DFT results

When the (20-1) surface of Ca2Fe2Ge2C (C2/m) (ending in Ge over Fe) is calculated with r2SCAN, the tensile surface stress averaged over directions is 0.4 N/m.

When the YbPb(101) surface (P4/mmm) (top layer YbPb, then YbPb) is calculated with r2SCAN, the tensile surface stress averaged over directions is 1.2 N/m.

When the FeB-type hafnium monosilicide(100) surface (Pnma) (top layer Hf, then Si) is calculated with r2SCAN, the tensile surface stress averaged over directions is -0.3 N/m.

We ran r2SCAN on the DyRh3B2(0001) surface (P6/mmm) (top layer a half layer of DyB2, then 3 Rh) and found that its tensile surface stress averaged over directions is -2.2 N/m.

We ran r2SCAN on the B19 VPt(001) surface (top layer Pt, then V) and found that its tensile surface stress averaged over directions is 1.0 N/m.

When the Sr4Cu3Mn2O4S4(010) surface (Ibam) (top layer a half layer of Cu2O2, then Sr2MnS2, CuO2, Sr2MnS2, Cu2O2 and Sr2MnS2) is calculated with r2SCAN, the tensile surface stress averaged over directions is 0.3 N/m.

When the Ca3AlO(111) surface (Pm-3m) (top layer a half layer of O, then Ca3Al) is calculated with r2SCAN, the tensile surface stress averaged over directions is -0.7 N/m.

We ran r2SCAN on the (001) surface of Pr2Ni5B4 (C2/m) (ending in half a plane of Ni over Pr) and found that its tensile surface stress averaged over directions is 2.0 N/m.

When the (010) surface of La2Ti2O7 (lanthanum dititanate) (Cmc2_1) (top layer O, then LaO) is calculated with r2SCAN, the tensile surface stress averaged over directions is 1.2 N/m.

When the (001) surface of Y2Co2Cu (Immm) (ending in Y over Co2Cu) is calculated with r2SCAN, the tensile surface stress averaged over directions is 2.2 N/m.

When the Zr5Sn3(10-10) surface (P6_3/mcm) (top layer Sn, then Zr) is calculated with r2SCAN, the tensile surface stress averaged over directions is 3.1 N/m.

We ran r2SCAN on the YAl3C3(10-11) surface (P6_3/mmc) (top layer a half layer of Y, then AlC) and found that its tensile surface stress averaged over directions is -0.8 N/m.

When the RuPSe(001) surface (P2_1/c) (top layer P, then Se) is calculated with r2SCAN, the tensile surface stress averaged over directions is -1.5 N/m.

We ran r²SCAN+rVV10 on the (121) surface of Ba2SrSnO (Imma) (ending in BaSr over Ba2Sn2O2) and found that its tensile surface stress averaged over directions is 0.7 N/m.

We ran r2SCAN on the tetragonal Ruddlesden-Popper Sr3Hf2O7(110) surface (I4/mmm) (top layer a half layer of O, then Sr3Hf2O3) and found that its tensile surface stress averaged over directions is 1.5 N/m.

We ran r2SCAN on the (10-14) surface of Sr2RhRuO6 (R-3) (ending in half a plane of O over half a plane of O and Sr2RhRuO2) and found that its tensile surface stress averaged over directions is -1.4 N/m.

We ran r2SCAN on the MnP-type molybdenum monoarsenide(100) surface (top layer As, then Mo) and found that its tensile surface stress averaged over directions is 2.0 N/m.

When the Ag2SiS3(001) surface (P2_1/c) (top layer a half layer of Ag, then 2 S, Ag, S, 2 Si, S, Ag, 2 S, 2 Ag and 2 S) is calculated with r2SCAN, the tensile surface stress averaged over directions is -0.4 N/m.

We ran r2SCAN on the LaPt5(10-11) surface (P6/mmm) (top layer a half layer of Pt, then Pt and LaPt2) and found that its tensile surface stress averaged over directions is 1.8 N/m.

When the (101) surface of GdMoO4 (I41/amd) (ending in Gd over 2 O) is calculated with r²SCAN+U, the tensile surface stress averaged over directions is -0.6 N/m.

When the BaCa2Te3(10-12) surface (P-3m1) (top layer Te, then BaCa2Te) is calculated with r²SCAN+rVV10, the tensile surface stress averaged over directions is 0.7 N/m.

We ran r2SCAN on the (001) surface of SrPd (Cmcm) (ending in SrPd over SrPd) and found that its tensile surface stress averaged over directions is 0.8 N/m.

When the BaZr2F11(010) surface (Ibam) (top layer F, then 2 F) is calculated with r2SCAN, the tensile surface stress averaged over directions is -0.5 N/m.

When the LaCu2(10-11) surface (P6/mmm) (top layer Cu, then La) is calculated with r2SCAN, the tensile surface stress averaged over directions is 0.8 N/m.

When the YbPo(111) surface (Fm-3m) (top layer a half layer of Po, then Yb) is calculated with r²SCAN+rVV10, the tensile surface stress averaged over directions is -0.1 N/m.

When the Pt5Al3(100) surface (Pbam) (top layer Pt, then Al) is calculated with r2SCAN, the tensile surface stress averaged over directions is 0.9 N/m.

When the (10-1) surface of Sb3AsTe6 (P21/m) (ending in Te over Sb) is calculated with r²SCAN+rVV10, the tensile surface stress averaged over directions is 0.1 N/m.

When the (110) surface of Ag3Sn (Fm-3m) (ending in Ag3Sn over Ag3Sn) is calculated with r2SCAN, the tensile surface stress averaged over directions is 1.9 N/m.

When the (31-1) surface of LiN3 (lithium azide) (C2/m) (top layer N, then LiN) is calculated with r2SCAN, the tensile surface stress averaged over directions is -0.1 N/m.

When the LaYPt2Ga2(10-10) surface (P-3m1) (top layer a half layer of LaY, then PtGa) is calculated with r2SCAN, the tensile surface stress averaged over directions is 0.5 N/m.

We ran r2SCAN on the W2NiB2(112) surface (Immm) (top layer B, then W) and found that its tensile surface stress averaged over directions is 4.9 N/m.

When the (10-11) surface of CsK2 (P63/mmc) (ending in half a plane of K over 2 K) is calculated with r2SCAN, the tensile surface stress averaged over directions is 0.1 N/m.